DFT results

[SevenNet-0 (machine-learned potential)] hexagonal CaIn2SbP (P63mc): shear modulus (Hill average) = 13.81 GPa, Young's modulus (Hill average) = 37.04 GPa, elastic constant C11 = 62.40 GPa, elastic constant C12 = 30.84 GPa, elastic constant C13 = 27.77 GPa, elastic constant C33 = 54.03 GPa
[vdW-DF] PbAs2O6 (P-31m): shear modulus (Hill average) = 46.74 GPa, Young's modulus (Hill average) = 120.7 GPa, elastic constant C11 = 213.9 GPa, elastic constant C12 = 85.65 GPa, elastic constant C13 = 50.02 GPa